First-principles data

According to PBE0-D3(BJ)//ωB97X-D3(BJ), the gas-phase dissociative ionization e⁻ + CuCl2 → CuCl⁺ + Cl + 2 e⁻ (remark: not checked against measurements; the double hybrid and the other functionals disagree) has a thermochemical onset at 0 K of 12.70 eV. According to r²SCAN, an O atom (bonded to 1 Ga and 2 Zn at 1.82 to 1.95 Å) in low-density amorphous structure of InGaZnO₄ at 4.75 grams per cubic centimetre (sample 7, generated by quenching, no defect introduced) (remark: such values missed their lab check; a learned potential made the glass) has an electric quadrupole coupling constant C_Q of the O-17 nucleus of 4.72 MHz and an EFG tensor asymmetry of 0.44. According to transition-state theory on rev-vdW-DF2//r²SCAN+rVV10, MoCl5 adsorbed on a full inhibitor layer of ethanethiol (bound by EtSH + OH* → C2H5S* + H2O; 4.5 per nm²), less one molecule per cell, on amorphous Al2O3 with 7.2 OH per nm² (1.11 nm² cell) (remark: not checked against measurements; one patch of a glass that a learned potential made; the slab has a lower form; with estimated vibrations) has an activation energy for molecular desorption from the Arrhenius equation at 400 °C of 1.29 eV, a log10[k_des,mol (s⁻¹)] at 250 °C of 6.3, a log10[k_des,mol (s⁻¹)] at 400 °C of 9.1 and a log10[k_des,mol (s⁻¹)] at 550 °C of 10.8. According to PBE0-D3(BJ)//ωB97X-D3(BJ), the gas-phase dissociative electron attachment e⁻ + CoI2 → CoI⁻ + I (remark: not checked against measurements; a ground state's spin is unsure) has a thermochemical onset at 0 K of 1.45 eV. At the rev-vdW-DF2 level, Ru(CH3C(CH2)C(CH2)CH2)(CO)3 adsorbed on Ru(10-15) (remark: some starts fell apart, so it may be short-lived) shows a net Bader charge of the adsorbate of -1.51 e, a Δφ on adsorption at 1.69 nm² per adsorbate of -0.22 eV and an ω_max of the adsorbate (harmonic) of 3106 cm⁻¹. At the transition-state theory on rev-vdW-DF2//r²SCAN+rVV10 level, the reaction WF6 → WF5* + F* on Co(0001) (clean surface) (0.84 nm² supercell, gas pressure 10 Pa) (remark: this method missed its lab check on sticking probabilities; a higher saddle may lie on the way) shows an Arrhenius activation energy referenced to the adsorbed state at 250 °C of 0.03 eV, a lg(k/s⁻¹) for the reaction starting from the adsorbed state, 250 °C of 12.5, a log10 of the reverse rate constant in s⁻¹ at 250 °C of 9.4 and a base-10 logarithm of the per-site forward rate in s⁻¹ at 250 °C, assuming no reverse reaction of 0.7. According to RPBE//rev-vdW-DF2, CH₃C(N)NC on the mixed aluminum/cobalt-terminated CoAl (110) surface (remark: the same calculation in rev-vdW-DF2 missed its lab check; the program warned about an electronic state) has an E_form (ref. CH₄(g), NH₃(g), H₂(g)) of 4.71 eV. At the ωB97X-D3(BJ) level, the gas-phase oxidative addition of HI to Ru(dmbd)(CO)₂ to give RuH(dmbd)I(CO)₂ (dmbd: 2,3-dimethylbutadiene) (remark: a species has a lower, rearranged form; the path may end in a higher isomer of the product) shows a ΔS_rxn at 298 K and 1 bar of -164.1 J/(mol K) and a ΣZPE(products) − ΣZPE(reactants) of 12.9 kJ/mol.